{"compound": "Zn3STe2", "space_group": "C222", "method": "MS2", "remark": "doubtful: it includes the strain energy of another functional's geometry", "E_f [eV per atom]": -0.35}